r2SCAN+U fit to orders, Monte Carlo predicts that NaLiMnO$_3$ (C2/m, monoclinic) has a Curie temperature by the fit to orders of 15 K. r2SCAN+rVV10 predicts that CdPbPo$_2$ (P3m1, trigonal) has a density of 8.11 g/cm³, an energy above competing phases of 43 meV/atom and a cohesive energy of 2.61 eV/atom.